DFT results

formula & symmetry & case & functional & mean width of the phonons, as a share of their frequency, at 300 K by the Boltzmann equation in a learned potential [%] \\
\hline
altaite (PbTe) & - & temperature: 300 & Boltzmann equation in PET-MAD, on a structure that the potential relaxed and DFT didn't & 12.7 \\
KLiSeO4 & R-3 & temperature: 300 & Boltzmann equation in PET-MAD, on a structure that the potential relaxed and DFT didn't & 11.9 \\